Q: What does sX-LDA give for BiH₃ (Ama2)?
A: The computed band gap is 2.3 eV.

Task: estimate the DFT-PBEsol result for HgSe₄Zn₃ (I4̄2m).
Answer: elastic constant C13 51.71 GPa, elastic constant C33 80.70 GPa, elastic constant C44 33.73 GPa, Poisson's ratio (Hill average) 0.326, longitudinal speed of sound in a polycrystal 3.886 km/s and transverse speed of sound in a polycrystal 1.974 km/s

Task: estimate the r2SCANh result for AuCoNa₂O₄ (Pm) (+2% biaxial strain in the (100) plane).
Answer: net magnetic moment 0.0 μB per atom

Task: estimate the DFT (LDA) result for SiW₂ (P3̄1m).
Answer: reflectance at 589 nm 52.44 %, refractive index at 589 nm 4.824, extinction coefficient at 589 nm 2.580, refractive index at 193 nm 1.460 and extinction coefficient at 193 nm 2.666

Task: estimate the DFT-HSE06 result for Mo₂Ta (P6₃/mmc) (on the lattice of TaCr2).
Answer: computed band gap 0.0 eV

Task: estimate the SevenNet-l3i5 (machine-learned potential) result for Au₂CaSn₇ (I4/mmm) (+2.25% uniaxial strain along [001]).
Answer: volume 27 Å³ per atom

Task: estimate the DFT-PBEsol result for Cd2ZnC10N4O8H14Cl4 (P-1).
Answer: elastic Debye temperature 270.1 K

Q: What does GW (G0W0 from r2SCAN) give for AuCl₃ (gold(III) chloride) (P2₁/c) (-0.5% biaxial strain in the (001) plane)?
A: The computed band gap is 3.6 eV.